Simulation summary

hybrid DFT (HSE06) run on HZO (Pc), La(Hf)–Va(O) pair, polar orthorhombic phase, Hf and Zr in alternate (001) planes, charge 0, spin 1/2, on the O site with 2 Hf and 1 Zr at a mean 2.11 Å, about C1 symmetry, nucleus: Zr with 6 O at 2.04 to 2.23 Å, with the most spin finished: C_Q(⁹¹Zr) = -50.9 MHz, asymmetry parameter η = 0.18, ∫(ρ↑ − ρ↓) dV over the atom's Voronoi cell = 0.307 electrons, site-projected net spin of s character (PAW sphere) = 0.029 electrons, p-orbital spin population in the atom's PAW sphere = 0.007 electrons, atomic d spin population ρ_d (PAW sphere) = 0.126 electrons
r2SCAN+rVV10 run on clean m-ZrO2(-111), surface O atom (bonded to 2 Zr, and to Si of the adsorbate; 0.1 Å above the adsorbate-free surface's top heavy atom) beside intact adsorbed SiH(NMe2)3, coverage 0.75 per nm² finished: shortest O-Zr bond distance = 2.14 Å, length of the longest oxygen–zirconium bond = 2.32 Å, O(surface)-Si(adsorbate) bond distance = 1.70 Å
transition-state theory on HSE06-D3(BJ)//r2SCAN+rVV10 run on amorphous SiO2 with 4.1 OH per nm², etch step (*O)2SiF2 + H(g) → (*O)SiHF2 + *O• (H• breaking the Si-O back bond, from the Si side; once the site has reacted with 1 HF), at a site with one Si that starts bonded to F at 1.57, F at 1.58, O at 1.60 and O at 1.61 Å, whose 1.61 Å bond breaks, 1.45 nm² cell (remark: this method missed its lab check on barriers; a lower path may exist; one patch of a glass that a learned potential made; one site of one small amorphous model; semilocal DFT tends to lower or remove radicals' barriers; the saddle may be that of another motion; the surface is metastable, as it has a lower form) finished: decadic logarithm of the barrier-crossing frequency per vacant site in s⁻¹ from the gas at 1 Torr and 25 °C = -39.9, decadic logarithm of the barrier-crossing frequency per vacant site in s⁻¹ from the gas at 1 Torr and 250 °C = -20.6, decadic logarithm of the barrier-crossing frequency per vacant site in s⁻¹ from the gas at 1 Torr and 600 °C = -10.4
RPBE//r2SCAN+rVV10 run on Si(110), with one H on each top Si atom, after replacing 7.2 H per nm² by I, reaction H(surface) + 1/2 I2(g) → I(surface) + 1/2 H2(g), 1.25 nm² cell (remark: r2SCAN+rVV10 missed its lab check on metals; a rebuilt layer, which a real surface needn't reach) finished: ΔE_r averaged over coverage from 0 to this value = -0.28 eV
HSE06 on r2SCAN geometries run on tungsten diselenide, Se knock-on, 2H polytype, bonded to 3 W, 150-atom cell at 0 K, at r2SCAN+rVV10's lattice, kicked about 3° off [000-1], 128° from pointing at a bonded neighbour, on a line that passes 0.2 Å from the W atom 4.9 Å ahead, one trajectory after a recoil of 46.9 eV (remark: not checked against measurements) finished: max. PE over trajectory frames (perfect lattice taken as zero) = 35.45 eV
r2SCAN with a full core hole run on melt-quenched amorphous InGaZnO4 (quench rate 3 K/ps), O atom (neighbours Zn at 2.03 Å (which has 5 O), In at 2.11 Å (5 O), In at 2.19 Å (6 O), Zn at 2.21 Å (5 O)), defect-free, quenched sample 5, 1 eV broadening, energy scale calibrated to ZnO's measured peak (remark: not checked against measurements; a learned potential made the glass) finished: X-ray absorption cross-section σ at O K-edge peak 1 of 4 = 0.99 Mb, σ_abs at O K-edge peak 2 of 4 = 0.59 Mb, absolute height of the 3rd of 4 oxygen K-edge absorption peaks = 0.92 Mb, O K-edge absorption cross section at the 4th of 4 peaks = 0.33 Mb
r2SCAN molecular dynamics run on (001) face of monoclinic HfO2, reconstructed while bare and then modified by O-to-S exchange at 2.8 per nm², recoil ejection of Hf from the surface, kick along the outward normal to the Hf atom, which has 4 Hf-O and 2 Hf-S bonds to the surface and lies 1.16 Å below the highest atom, 1.06 nm² cell at 0 K, one trajectory after a recoil of 16.98 eV finished: rise in potential energy 117.97 fs into the simulation = 11.72 eV, rise in potential energy 154.83 fs into the simulation = 12.32 eV, rise in potential energy 209.59 fs into the simulation = 12.22 eV, rise in potential energy 270.78 fs into the simulation = 12.83 eV, rise in potential energy 321.13 fs into the simulation = 12.71 eV
r2SCAN+rVV10 run on hydroxylated (010) face of beta-Ga2O3 bearing 5.8 terminal and 5.8 bridging OH groups per square nanometer, surface O atom (bonded to H and Ga, and to Si of the adsorbate; donating an H bond to Cl; 0.2 Å below the adsorbate-free surface's top heavy atom) beside reacted SiMe3Cl (split into C3H9Si (on O) and Cl (on Ga)), coverage 0.73 per nm² (remark: other products may be lower) finished: interatomic distance between bonded O and H atoms = 0.98 Å, interatomic distance between bonded O and Ga atoms = 2.01 Å, O(surface)-Si(adsorbate) bond distance = 1.72 Å, H···Cl distance of the donated hydrogen bond = 2.21 Å
optB88-vdW on rev-vdW-DF2 geometries run on bare WC(0001), ending in W, ordered monolayer of the carboxylic acid C5H10O2 (R-COOH → RCOO* + ½ H2, R = butyl), 3.9 molecules per nm², 2 per cell (remark: not checked against measurements; a carboxylate has bent over, and binds through its carbon too) finished: reaction energy per molecule relative to the uncoated surface and gas-phase molecules (negative = favorable) = -2.45 eV
HSE06 on r2SCAN geometries run on In-Ga-O in the amorphous phase (In:Ga at. ratio 3:1), O atom (bonded to 4 In at 2.15 to 2.33 Å), defect-free, quenched sample 7 (remark: such values missed their lab check; a learned potential made the glass; the sign means little, as η is near 1) finished: NQCC C_Q for ¹⁷O = 1.67 MHz
rev-vdW-DF2 run on SiH3 adsorbed on (112)-oriented, Si-terminated tetragonal MoSi2 after prior adsorption of 8.1 Cl atoms/nm², 1.24 nm² cell (remark: this method missed its lab check on clean surfaces; the surface itself rearranges; the layer rearranges into a higher form than its reference, and a lower one may exist; the layer has a lower arrangement that the search missed; may include a further rebuilding of the surface) finished: E_f (vs. SiH4(g), H2(g)) = 0.20 eV, change in adsorbate binding energy from the clean surface (positive = weakened, negative = strengthened) = 0.98 eV
DFT (r2SCAN) run on hexagonal gallium nitride, S(N)–F(i) pair, charge 0, Cs symmetry, local vibrational mode: the 6th highest of 7, in a phonon gap finished: mode kinetic energy fraction on the defect F = 0.32, fractional contribution to the kinetic energy of the mode from one sulfur atom located 2.35 Å from the defect fluorine = 0.24, kinetic energy fraction of the mode localized on a Ga neighbor at 2.06 Å from the defect F = 0.12, squared amplitude of the normalised mass-weighted eigenvector on a Ga atom 1.98 Å from the defect F, larger of 2 such values = 0.06, mode KE fraction on one Ga at 1.98 Å from defect F (lower of 2 values) = 0.06, tilt of the defect F atom's oscillation direction away from the c-axis = 19 degrees
HSE06 on r2SCAN geometries run on In-Zn-O in the amorphous phase (In:Zn at. ratio 5:1), In atom (bonded to 4 O and 1 H; to 5 O without the defect; 2.37 Å from the defect) at an O vacancy with one H 2.1 Å away (charge -1; as H on metal; the missing O was bonded to 3 In; the metals nearest to the vacant site are In at 1.7 Å, In at 1.8 Å, In at 2.2 Å, In at 3.6 Å and In at 3.9 Å) (remark: such values missed their lab check, which had only other elements; a learned potential made the glass; the structure isn't a minimum in HSE06; metals trap two of the electrons, and in HSE06 such forms are almost never as stable as charge +1) finished: ¹¹⁵In quadrupolar coupling constant C_Q = -365 MHz
RPBE on rescaled r2SCAN geometries run on diplatinum silicide (I4/mmm), unsupported (101) film with a thickness of 0.66 nm, made, 6 atomic layers, both faces Pt-terminated and cut 0.82 Å above the next Si layer (remark: not checked against measurements) finished: energy ΔE above the bulk crystalline phase (T = 0 K) = 0.306 eV per atom, excess energy normalized by the nominal surface area at 0 K = 1.02 J m-2
PBE0-D3(BJ)/SMD//B3LYP-D4 run on aqueous reaction Si(NH2)F2-NHSiH3 + H2PO4⁻ (Si–N scission, SiN_x cluster model), 3 further explicit waters, etchant at 1 mol/L, an alternative to the lowest path found, associative path (remark: this method missed its lab check; the vibrations don't confirm a saddle; ωB97M-V's Si-N barriers are far below those from measured etch rates) finished: maximum Gibbs energy rise from the reactants or any minimum to a later transition state at 25 °C = 35.1 kJ mol⁻¹
r2SCAN+rVV10 run on 6-atom Sn nanocluster on β-Si3N4(10-10) whose surface holds 4.5 NH2 and 4.5 NH per nm², lowest flat-lying form (remark: the flat form isn't level) finished: shortest intracluster Sn–Sn distance = 2.67 Å, shortest distance to a surface N atom = 2.40 Å, Σq_Bader over the cluster atoms = 0.00 e, sum of the Hirshfeld spin moments of the cluster atoms = 0.0 μB, E_adh (vs. isolated cluster at its as-adsorbed geometry, positive if bound) = 1.67 eV